Computed values

[r2SCAN+rVV10] fluorine-terminated m-HfO2(-111) with a F surface density of 18.3 nm⁻², ligand transfer F* + Zn(C2H5)2 → C2H5* + ZnF(C2H5), which hands C2H5 to a top Hf atom (originally bonded to 5 F and 3 O), 1.31 nm² cell (remark: the starting site has a lower form; the surface is metastable, as it has a lower form): C-Hf separation at the saddle point (bond formed in the reaction) = 2.45 Å, Zn-F separation at the saddle point (bond formed in the reaction) = 2.50 Å, interatomic Zn-C distance in the activated complex (bond cleaved by the reaction) = 2.09 Å, r‡(F-Hf), shorter of two cleaved bonds = 1.96 Å, r‡(F-Hf), longer of two cleaved bonds = 3.20 Å, lower bound on the imaginary frequency of the first-order saddle point = 110 cm⁻¹
[r2SCAN+rVV10] HfF4(100) plus one HfF4 unit, ligand transfer F* + AlCl(CH3)2 → CH3* + AlFCl(CH3), which hands CH3 to the added Hf atom (originally bonded to 6 F), 1.52 nm² cell: C-Hf separation at the saddle point (bond formed in the reaction) = 2.26 Å, Al-F separation at the saddle point (bond formed in the reaction) = 1.86 Å, interatomic Al-C distance in the activated complex (bond cleaved by the reaction) = 2.42 Å, interatomic F-Hf distance in the activated complex (bond cleaved by the reaction) = 2.45 Å, lower bound on the imaginary frequency of the first-order saddle point = 44 cm⁻¹